DFT results

compound  case  method  remark  result
an As vacancy with added Cl near the interface of Al2O3 on cation-terminated In0.5Ga0.5As(001)  2.0 Å into the In0.5Ga0.5As from interface 1, the upper cation-terminated (001) face of In0.5Ga0.5As against Al2O3  r2SCAN meta-GGA  one site in one model; a metastable level in HSE06; the same calculation in HSE06 missed its lab check  trap energy E_T − E_V for the +1/0 transition, with respect to the In0.5Ga0.5As valence band 0.09 eV
an As vacancy near the interface of pseudomorphic In0.5Al0.5As on In0.5Ga0.5As(001)  9.5 Å into the In0.5Ga0.5As from interface 2, at a site bonded to 2 Ga + 2 In  r2SCAN meta-GGA  one site in one model; one charge is only metastable; not converged with the cell's size; the same calculation in HSE06 missed its lab check  trap energy E_T − E_V for the +1/-1 transition, with respect to the In0.5Ga0.5As valence band 0.48 eV; trap energy E_T − E_V for the 0/-1 transition, with respect to the In0.5Ga0.5As valence band 0.46 eV; trap energy E_T − E_V for the -1/-2 transition, with respect to the In0.5Ga0.5As valence band 0.87 eV
P vacancy point defect near the junction of InP(001) and In0.5Ga0.5As lattice-coherent with it in the plane  8.2 Å into the InP from interface 1, site bonded to 4 In  TASK  one site in one model; a metastable level in HSE06; the same calculation in HSE06 missed its lab check  trap energy E_T − E_V for the +1/0 transition, with respect to the In0.5Ga0.5As valence band 0.53 eV; trap energy E_T − E_V for the 0/-1 transition, with respect to the In0.5Ga0.5As valence band 0.35 eV